Crystal  System  Functional  Remark  s-projected atomic spin population (PAW sphere) [electrons]  p-projected spin density integrated over the atomic PAW sphere [electrons]  l = 2 spin population in the atom's PAW augmentation sphere [electrons]
reduced-density amorphous InGaZnO₄ (ρ = 5.24 g cm⁻³)  In atom (neighbours O at 2.08, 2.08, 2.09, 2.20 and 2.28 Å; nearest metal Zn at 3.09 Å; 4.31 Å from the defect) at an O vacancy holding one H (charge 0; as H on metal; the missing O was bonded to 2 In and 2 Zn; nearest metals In at 2.0 Å, Zn at 2.2 Å, Zn at 2.2 Å, In at 2.2 Å and Ga at 2.7 Å)  HSE06 on r²SCAN geometries  a learned potential made the glass; it may ionize in a larger cell; this form is never the stable one in HSE06  0.004  0.003  0.001